DFT results

surface reaction MoO₂Cl₂_ad → MoO₂Cl_ad + Cl_ad on Si-terminated MoSi₂(112) (tetragonal phase) in the presence of 12.1 coadsorbed O per nm², cell cross-section 1.24 nm^2
functional: optB88-vdW//rev-vdW-DF2
remark: the same calculation in rev-vdW-DF2 missed its lab check on clean surfaces' barriers; the layer has a lower arrangement that the search missed; the saddle has no imaginary mode on a rigid slab; the surface itself rearranges; the layer rearranges into a higher form than its reference, and a lower one may exist; may include a further rebuilding of the surface; DFT didn't follow the whole path
transition-state energy referenced to the vapor-phase reactant: 1.18 eV

H-transfer step from adsorbed CH₃CH(CH₃)CHC(CH₃)CH₃ to the Ru(0001) surface, CH₃CH(CH₃)CHC(CH₃)CH₃* → CH₃C(CH₃)CHC(CH₃)CH₃* + H*
functional: RPBE//rev-vdW-DF2
transition-state energy referenced to the vapor-phase reactant: 0.95 eV

Si₃H₈(a) → SiH₃SiH₂SiH₂(a) + H(a) on the Si-terminated (112) face of the tetragonal polymorph of WSi₂
functional: RPBE//rev-vdW-DF2
transition-state energy referenced to the vapor-phase reactant: 0.70 eV

MoO₂Br₂* → MoO₂Br* + Br* on Mo(110) precovered with 3.6 Br/nm², cell cross-section 1.12 nm^2
functional: rev-vdW-DF2
remark: this method missed its lab check on clean surfaces' barriers; the saddle has no imaginary mode on a rigid slab; the layer rearranges into a higher form than its reference, and a lower one may exist
transition-state energy referenced to the vapor-phase reactant: -4.49 eV
difference in gas-referenced transition-state energy between the covered and clean surfaces (covered − clean): 0.69 eV

dissociation of adsorbed H₂O into adsorbed OH and H on the O-covered, Si-terminated CoSi₂(111) surface (10.8 O nm⁻²), cell cross-section 1.12 nm^2
functional: rev-vdW-DF2
remark: this method missed its lab check on clean surfaces' barriers; the layer has a lower arrangement that the search missed; the barrier may be too high, as the path starts above the reactants' lowest state; the surface itself rearranges; counts from the reactant's rearranged layer; the top may be too high, as its layer is in a higher form than the reactant's; may include a further rebuilding of the surface
transition-state energy referenced to the vapor-phase reactant: 0.85 eV
difference in gas-referenced transition-state energy between the covered and clean surfaces (covered − clean): 0.81 eV

reaction RhCp(CO)2* → Rh(CO)2* + (Cp)* on Rh(111) precovered with 10.2 O per nm², cell cross-section 1.57 nm^2
functional: RPBE//rev-vdW-DF2
remark: the barrier may be far too high, as the path may not begin at the reactant's lowest pose; DFT didn't follow the whole path
transition-state energy referenced to the vapor-phase reactant: 3.40 eV

the reaction AlH(CH3)2* → Al(CH3)2* + H* on Al/Sc-terminated Al3Sc(111) precovered with 16.4 Al per nm², 1.16 nm² cell
functional: RPBE//rev-vdW-DF2
remark: the barrier may be too high, as the path starts above the reactants' lowest state; counts from the reactant's rearranged layer
transition-state energy referenced to the vapor-phase reactant: -0.53 eV

the reaction Ir(EtCp)(cod)* → Ir(cyclo[C(CHCH3)CHCHCHCH])(cod)* + H* on Ir(111), cod: 1,5-cyclooctadiene
functional: RPBE//rev-vdW-DF2
transition-state energy referenced to the vapor-phase reactant: 1.36 eV

SiH₃CH₃* → CH₃* + SiH₃* on Si-terminated TaSi₂(101̄2)
functional: RPBE//rev-vdW-DF2
remark: only an estimate, as no saddle converged; a reactant or product has no intact minimum; further bonds break past the saddle
transition-state energy referenced to the vapor-phase reactant: 1.11 eV

dissociation of adsorbed SiCl₃F into adsorbed SiCl₃ and adsorbed F on the Ru/Si-terminated (110) surface of CsCl-type RuSi
functional: RPBE//rev-vdW-DF2
remark: the path may rise further; only an estimate, as no saddle converged
transition-state energy referenced to the vapor-phase reactant: 1.64 eV

reaction AlH2(Cp)* → AlH(Cp)* + H* on Al-terminated γ-TiAl(110)
functional: optB88-vdW//rev-vdW-DF2
remark: the same calculation in rev-vdW-DF2 missed its lab check; the saddle has no imaginary mode on a rigid slab; the path may not begin at the reactant's pose
transition-state energy referenced to the vapor-phase reactant: -1.95 eV

reaction cyclo[CH₂CH₂CH₂CH₂CH₂]* → cyclo[CH₂CH₂CH₂CH₂CH]* + H* on Si-terminated Mo₃Si(110)
functional: RPBE//rev-vdW-DF2
remark: the barrier may be too low, as DFT didn't follow the whole path
transition-state energy referenced to the vapor-phase reactant: 1.54 eV

SiH₄* → SiH₃* + H* on Si-terminated C54-TiSi₂(111) with 17.6 Ti/nm² preadsorbed, cell cross-section 1.36 nm^2
functional: rev-vdW-DF2
remark: this method missed its lab check on clean surfaces' barriers; the program warned about an electronic state; the saddle is mainly another motion than the bond's breaking
transition-state energy referenced to the vapor-phase reactant: -0.46 eV

reaction Ni(CH2CHCH2)(Cp)* → Ni(cyclo[CCHCHCHCH])(CH2CHCH2)* + H* on Ni(111)
functional: RPBE//rev-vdW-DF2
transition-state energy referenced to the vapor-phase reactant: 0.96 eV

elementary step AlH₂I* → AlHI* + H* at the Al/Ir-terminated (110) surface of IrAl
functional: rev-vdW-DF2
remark: this method missed its lab check
transition-state energy referenced to the vapor-phase reactant: -3.59 eV

formation of CH₂NH₂* and H* from adsorbed CH₃NH₂ on (010)-oriented ScSi with Sc/Si surface termination (Miller indices for c < a < b)
functional: rev-vdW-DF2
remark: this method missed its lab check
transition-state energy referenced to the vapor-phase reactant: 0.01 eV